Simulation summary

A (010) slab of Ca4TbO10B3 [Cm] was studied in band alignment (HSE06, as a correction to r²SCAN) (remark: from the mean of two faces 0.7 eV apart; a learned potential puts a cut that couldn't be used 0.31 J/m² lower; 4f levels left out), where its barrier for electrons from GaN by HSE06 equals 2.47 eV, its barrier for holes from GaN by HSE06 equals 0.56 eV and its limiting barrier from GaN by HSE06 at the most stable face equals 0.56 eV.